tetragonal MgHf₄N₅ (I4/m, #87)
functional: GGA-PBEsol
formation energy: -1.78 eV/atom